Computed values

Formula & Space group & Theory & Drude plasma energy ħω_p [eV] \\
\hline
Na$_{7}$Pd$_{2}$As & C2/m & r2SCAN, from the optical spectrum & 3.24 \\